Simulation summary

Compound & Space group & Theory & Be K-edge linear dichroism [Mb] & Bethe-Salpeter exciton binding energy E$_{b}$ of the first Be 1s absorption peak [eV] \\
\hline
tetragonal HgBeSe$_{2}$ & I$\bar{4}$2d & BSE on r2SCAN & 3.66 & -2.2 \\